Calculated properties

Q: What does r2SCAN+SOC give for tetragonal Cu₃AuIn₈ in P422, #89 (remark: doubtful: it includes the strain energy of another functional's geometry)?
A: The energy of mixing from AuIn2 and CuIn2 in the I4/mcm structure is -5.854 meV/atom.

Task: estimate the AM05 result for gallium-site tantalum (Ta_Ga) in chromium gallium carbide MAX phase (1 in 8) (remark: doubtful: it includes the strain energy of another functional's geometry).
Answer: substitution energy 0.50 eV